the reaction Al(hfac)* → Al* + hfac* on Rh(111), hfac: hexafluoroacetylacetonate; r2SCAN+rVV10//rev-vdW-DF2 (remark: this method puts whole depositions too far uphill; the slab's lower magnetic state isn't used); reaction energy (each species adsorbed separately) 1.25 eV
pristine Cu(111), reaction Ru(tmm)(CO)3 → Ru(tmm)(CO)2* + CO* (Ru(tmm)(CO)3 = tricarbonyl(trimethylenemethane)ruthenium) at a full inhibitor layer of ethanethiol (bound by EtSH → C2H5S* + ½ H2; 6.1 per nm²), less one molecule per cell,, supercell area of 1.48 nm²; r2SCAN+rVV10 (remark: not checked against measurements; a surface atom is drawn up, over an unknown barrier); reaction energy (from the separated reactants to the adsorbed products) 0.93 eV
conversion of adsorbed RhCl(PF3)2 and adsorbed AlCl2 into adsorbed Rh(PF3)2 and adsorbed AlCl3 on Al/Rh-terminated RhAl(110); optB88-vdW//rev-vdW-DF2 (remark: this method puts whole depositions too far uphill); reaction energy (each species adsorbed separately) -0.74 eV
surface reaction SiIN(CH3)2_ads → N(CH3)2_ads + SiI_ads on tetragonal WSi2(112), Si termination; RPBE//rev-vdW-DF2 (remark: not checked against measurements); reaction energy (each species adsorbed separately) -0.38 eV
CH3NC(CH3)(O)NCH3(a) → CH3NC(CH3)O(a) + CH3N(a) on the ruthenium (10-15) surface; r2SCAN+rVV10//rev-vdW-DF2 (remark: not checked against measurements); reaction energy (each species adsorbed separately) -1.34 eV
the reaction CH2CH* → C2H2* + H* on Ru/Si-terminated CsCl-type RuSi(110); optB88-vdW//rev-vdW-DF2 (remark: not checked against measurements); reaction energy (each species adsorbed separately) 0.50 eV
loss of a C atom from CCCHCHCC* to the Mo(111) surface, leaving CCHCHCC* + C*; optB88-vdW//rev-vdW-DF2 (remark: not checked against measurements); reaction energy (each species adsorbed separately) 0.61 eV
bare TiN(100) surface, reaction RuO4 → RuO3* + O* at a full inhibitor layer of pyridine (bound by pyridine → C5H4N* + ½ H2; 4.5 per nm²), supercell area of 1.78 nm²; r2SCAN+rVV10 (remark: not checked against measurements; its electronic state is in doubt; other bonds change too); reaction energy (from the separated reactants to the adsorbed products) -6.23 eV
the reaction CH2NH2* → CH2* + NH2* on Si-terminated ZrSi2(021) (axes c < a < b); r2SCAN+rVV10//rev-vdW-DF2 (remark: not checked against measurements); reaction energy (each species adsorbed separately) -0.95 eV
SiCl2CH3(ads) → CH3(ads) + SiCl2(ads) on Mo3Si(110) with Si termination; rev-vdW-DF2 (remark: not checked against measurements); reaction energy (each species adsorbed separately) 0.27 eV
α-cristobalite SiO2(101) slab terminated by single silanols at a coverage of 4.9 nm⁻², reaction BuSH → SBu* + H* (by S-H scission, opening one of the surface's Si-O bonds; BuSH = butanethiol), supercell area of 1.63 nm²; HSE06-D3(BJ)//r2SCAN+rVV10 (remark: not checked against measurements); reaction energy (from the separated reactants to the adsorbed products) 0.88 eV
a-HfO2 with a surface OH coverage of 6.7 per nm², reaction O-H* + HfCp(NMe2)3 → O-Hf(C5H5)(NMe2)2* + HNMe2 (HfCp(NMe2)3 = (cyclopentadienyl)tris(dimethylamido)hafnium) at a full inhibitor layer of 1,3-dimethylimidazol-2-ylidene (bound by IMe + H* → C5H9N2*; 0.8 per nm²), supercell area of 1.19 nm²; ωB97M-V//r2SCAN+rVV10 (remark: not checked against measurements; one patch of a glass that a learned potential made); reaction energy (from the separated reactants to the adsorbed products) -2.89 eV; reaction energy (from the separated reactants to the separated products) -2.03 eV
CH2CHCHN(CH2)CH2(ads) → CH2NCH2(ads) + CH2CHCH(ads) on NiSi2(111) with Si termination; optB88-vdW//rev-vdW-DF2 (remark: not checked against measurements); reaction energy (each species adsorbed separately) -0.03 eV
elementary step SiN(CH3)2* + H* → HN(CH3)2* + Si* on CoSi(100) with mixed Co/Si termination; optB88-vdW//rev-vdW-DF2 (remark: not checked against measurements); reaction energy (each species adsorbed separately) -0.34 eV
surface reaction SiClN(CH3)2* → SiN(CH3)2* + Cl* on the Si-terminated MnP-type RhSi(011) surface (axes b < a < c); rev-vdW-DF2 (remark: not checked against measurements); reaction energy (each species adsorbed separately) 0.35 eV
MoO2(NH)Cl* dissociation to MoO2Cl* + NH* on β-Mo2N(001) (Mo/N termination); r2SCAN+rVV10//rev-vdW-DF2 (remark: this method puts whole depositions too far uphill; the program warned about an electronic state); reaction energy (each species adsorbed separately) 0.25 eV
amorphous-phase Si2N2O, reaction Si-N + H2 → Si-H + H-N of one molecule with one Si-N bond, mean of representative bonds, n = 3; r2SCAN on r2SCAN+rVV10 geometries (remark: the same calculation in r2SCAN+rVV10 missed its lab check on reaction energies; a learned potential made the glass; at some sites the attacked bond doesn't fully break); reaction energy (from the free gas and the empty glass, negative if favourable) 1.97 eV
Nb(110) bearing 3.3 terrace Br per nm², etch step *NbBr2 + *Br → NbBr3(g) (the Nb is an adatom, and takes Br from the terrace), cell area 1.23 nm²; r2SCAN+rVV10 (remark: not checked against measurements; the open-shell product is less sure); reaction energy (to the separated products) 5.91 eV; desorption energy of the gaseous product 5.70 eV
reaction TiCpCl2* → TiCpCl* + Cl* on Al-terminated Al3Ti(110); rev-vdW-DF2 (remark: this method puts whole depositions too far uphill); reaction energy (each species adsorbed separately) 0.21 eV
Ta(NH3)Br2(ads) → Ta(NH2)Br2(ads) + H(ads) on ε-TaN(10-11) (N termination); rev-vdW-DF2 (remark: this method puts whole depositions too far uphill); reaction energy (each species adsorbed separately) -1.27 eV
otherwise hydrogen-terminated 4H-SiC(0001) surface with steps one bilayer high, reaction SiHCl(g) → SiHCl* (addition to dangling bonds; the Si atom bridges the two sites) at an atom of a step's edge and a top atom bonded to it (bare C and bare Si), surface supercell of 2.62 nm²; r2SCAN+rVV10 (remark: not checked against measurements); reaction energy (from the separated reactants to the product) -3.16 eV
reaction SiCl* + H* → HCl* + Si* on Si-terminated hexagonal MoSi2(10-11); rev-vdW-DF2 (remark: not checked against measurements); reaction energy (each species adsorbed separately) 1.31 eV
Ir(cyclo-CCHCHCHCH)* → Ir* + cyclo-CCHCHCHCH* on Ir(111); r2SCAN+rVV10//rev-vdW-DF2 (remark: this method puts whole depositions too far uphill); reaction energy (each species adsorbed separately) 0.59 eV
a-InGaZnO4 with a surface OH coverage of 6.9 per nm², reaction O-H* + HfCl4 → O-HfCl3* + HCl at a full inhibitor layer of (dimethylamino)trimethylsilane (bound by SiMe3(NMe2) + H* → SiC3H9* + C2H7N; 3.4 per nm²), less one molecule per cell,, supercell area of 1.16 nm²; ωB97M-V//r2SCAN+rVV10 (remark: not checked against measurements; one patch of a glass that a learned potential made; the slab has a lower form); reaction energy (from the separated reactants to the separated products) -0.23 eV
a-Al2O3 with a surface OH coverage of 7.2 per nm², reaction O-H* + MoCl5 → O-MoCl4* + HCl at a full inhibitor layer of benzenethiol (bound by PhSH + OH* → C6H5S* + H2O; 2.7 per nm²), supercell area of 1.11 nm²; optB88-vdW//r2SCAN+rVV10 (remark: not checked against measurements; one patch of a glass that a learned potential made; the separated products may be too high; the slab has a lower form); reaction energy (from the separated reactants to the separated products) -1.05 eV
CH2* dissociation to CH* + H* on Ni-terminated δ-Ni2Si(100) (cell axes ordered b < a < c); optB88-vdW//rev-vdW-DF2 (remark: not checked against measurements); reaction energy (each species adsorbed separately) 0.33 eV
reaction HMe-amd* → Me-amd* + H* on Al-terminated θ-CuAl2(001), HMe-amd: N,N'-dimethylacetamidine, Me-amd: N,N'-dimethylacetamidinate; rev-vdW-DF2 (remark: not checked against measurements); reaction energy (each species adsorbed separately) -0.14 eV
amorphous Si3N4 with 4.3 NH2 and 4.3 NH per nm², reaction NH2* + aniline → NHPh* + NH3 (surface group's replacement), simulation cell of area 1.16 nm²; r2SCAN+rVV10 (remark: not checked against measurements; its edge-sharing tetrahedra may be unusually reactive; one patch of a glass that a learned potential made); reaction energy (from the separated reactants to the separated products) -0.27 eV; reaction energy (from the separated reactants to the adsorbed products, before desorption) -0.79 eV; desorption energy of the gaseous product 0.52 eV
SiBrI* dissociation into SiI* and Br* on the Si-terminated C49-TiSi2(021) surface (a < c < b); optB88-vdW//rev-vdW-DF2 (remark: not checked against measurements); reaction energy (each species adsorbed separately) -0.74 eV
the reaction IrH(PF3)3* → Ir(PF3)3* + H* on Al/Ir-terminated IrAl(110); rev-vdW-DF2 (remark: this method puts whole depositions too far uphill); reaction energy (each species adsorbed separately) -0.15 eV
clean Si(100)-p(2×2) with buckled dimers, reaction Si3H8 → Si2H5* + SiH3*, supercell area of 1.18 nm²; rev-vdW-DF2//r2SCAN+rVV10 (remark: not checked against measurements); reaction energy (from the separated reactants to the adsorbed products) -2.36 eV
phosphosilicate glass (PSG) with P:Si = 1:8 (Si32P4O74 model), reaction P-O + HCl → P-Cl + H-O of one molecule with one P-O bond, at a representative 1.57 Å P–O bond, attacked P coordinated by 4 O, leaving O by 1 P and 1 Si, P–O–Si angle 122°; r2SCAN+rVV10 (remark: this method missed its lab check on reaction energies; the glass is a bond-switching model; other bonds change too); reaction energy (from the free gas and the empty glass, negative if favourable) 1.05 eV